CeMg3 (Fm-3m) was studied in r²SCAN, where its strongest Raman line equals 194 cm-1.